DFT results

| formula | symmetry | theory | result |
|---|---|---|---|
| Pd4Au3 | Immm | DFT (r2SCAN) | computed band gap 0.00 eV |
| MgZn2S3 | Cmc21 | r2SCAN+rVV10 | mass density 3.41 g/cc; decomposition energy (negative if stable) 28 meV/atom; cohesive energy (E_coh) 3.59 eV/atom |